## amorphous InGaZnO₄, O atom (neighbours Ga at 1.95 Å (which has 4 O), Zn at 2.11 Å (4 O), Zn at 2.17 Å (5 O), In at 2.20 Å (5 O); 2.24 Å from the defect) at an O vacancy (charge +2; the missing O was bonded to 1 In, 1 Ga and 2 Zn; nearest metals Zn at 1.9 Å, Ga at 2.4 Å, Zn at 2.5 Å, In at 2.6 Å and Ga at 3.4 Å)
r2SCAN with half a core hole results
remark: such values missed their lab check; a learned potential made the glass; includes a lasting rearrangement of the glass
shift of the onset of the O K-edge absorption (relative to the same atom without the defect): 0.31 eV
shift of the centroid of the O K-edge absorption (relative to the same atom without the defect): -0.42 eV